Relaxed structures from a DFT study of MoO2Br2 adsorbed on Si-terminated tetragonal MoSi2(112) precovered with 4.0 N(CH3)2 per nm²

They can include metastable forms and reference structures, such as a clean host or a free molecule. Learned potentials proposed many of the starting structures, and made any amorphous part.

A slab (C10H30Mo24N5Si60), relaxed in rev-vdW-DF2 with the first 48 atoms held:
129
Lattice="12.8556 0 0 -3.222 9.6417 0 0 0 27.5" pbc="T T F"
Si 3.178 3.18 6
Si 9.606 3.18 6
Si -0.039 6.394 6
Si 6.389 6.394 6
Si 3.172 9.608 6
Si 9.6 9.608 6
Si 5.609 2.397 6.673
Si 12.036 2.397 6.673
Si 2.392 5.611 6.673
Si 8.82 5.611 6.673
Si -0.825 8.825 6.673
Si 5.603 8.825 6.673
Mo 1.581 1.583 7.321
Mo 8.009 1.583 7.321
Mo 4.793 4.797 7.321
Mo 11.22 4.797 7.321
Mo 1.576 8.011 7.321
Mo 8.004 8.011 7.321
Si 3.982 0.769 7.968
Si 10.41 0.769 7.968
Si 0.765 3.983 7.968
Si 7.193 3.983 7.968
Si 3.977 7.197 7.968
Si 10.404 7.197 7.968
Si 3.196 3.199 8.641
Si 9.624 3.199 8.641
Si -0.02 6.413 8.641
Si 6.407 6.413 8.641
Si 3.191 9.627 8.641
Si 9.619 9.627 8.641
Mo 5.597 2.385 9.289
Mo 12.024 2.385 9.289
Mo 2.38 5.599 9.289
Mo 8.808 5.599 9.289
Mo -0.836 8.813 9.289
Mo 5.591 8.813 9.289
Si 1.57 1.571 9.937
Si 7.997 1.571 9.937
Si 4.781 4.785 9.937
Si 11.209 4.785 9.937
Si 1.564 7.999 9.937
Si 7.992 7.999 9.937
Si 4 0.787 10.609
Si 10.428 0.787 10.609
Si 0.784 4.001 10.609
Si 7.212 4.001 10.609
Si 3.995 7.215 10.609
Si 10.423 7.215 10.609
Mo 3.194 3.198 11.244
Mo 9.624 3.204 11.249
Mo -0.03 6.414 11.244
Mo 6.406 6.413 11.256
Mo 3.19 9.631 11.26
Mo 9.622 9.62 11.26
Si 8.828 5.62 11.841
Si 5.613 2.4 11.866
Si 12.051 2.394 11.874
Si 2.402 5.62 11.863
Si -0.812 8.828 11.869
Si 5.609 8.825 11.875
Si 7.997 1.587 12.749
Si 11.224 4.804 12.71
Si 7.986 8.031 12.749
Si 1.567 1.584 12.764
Si 4.775 4.79 12.765
Si 1.55 8.001 12.781
Mo 4.01 0.806 13.146
Mo 10.432 0.8 13.123
Mo 0.798 4.021 13.128
Mo 7.227 4.016 13.147
Mo 3.989 7.221 13.131
Mo -2.415 7.229 13.16
Si 3.12 3.189 13.823
Si 9.583 3.182 13.817
Si -0.069 6.388 13.831
Si 3.118 9.611 13.843
Si 6.312 6.439 13.851
Si 9.559 9.64 13.853
Si 8.741 5.762 14.277
Si 5.517 2.617 14.487
Si 11.925 2.667 14.482
Si 2.365 5.755 14.487
Si -0.85 8.986 14.491
Si 5.457 9.107 14.485
H 7.552 8.329 16.14
N 11.927 2.609 16.235
N 5.514 2.743 16.227
N 2.384 5.707 16.224
N -0.792 8.769 16.224
N 5.6 9.112 16.23
H 1.064 1.919 16.299
H 7.421 3.626 16.29
H 4.114 6.894 16.341
H 1.229 9.357 16.315
H 0.628 4.55 16.412
H 10.105 8.019 16.433
H 3.593 1.912 16.495
H 6.951 0.367 16.604
H 9.983 3.355 16.559
C 0.136 1.864 16.888
C 6.561 3.445 16.949
C -1.778 7.979 16.942
C 6.747 8.499 16.873
C 0.502 8.769 16.893
H -0.122 0.791 17.006
C 10.706 2.666 17.02
C 1.416 4.995 17.035
C 3.435 6.332 17
H -1.48 6.911 17.009
H 0.9 7.741 16.985
H 10.218 1.677 17.121
C 4.379 2.421 17.072
C 4.601 9.618 17.151
H 6.206 4.425 17.329
H 6.486 7.521 17.331
H 3.947 3.338 17.516
H 1.899 4.185 17.614
H 4.03 5.579 17.555
H 3.007 7.027 17.748
H 7.15 9.147 17.674
H 8.233 0.805 17.762
H 6.9 2.851 17.819
H 0.937 5.679 17.765
H 4.682 1.76 17.906
H 0.337 2.278 17.893
H 4.253 8.835 17.851
H 0.416 9.2 17.907
H 10.931 3.047 18.033
H -1.899 8.366 17.971
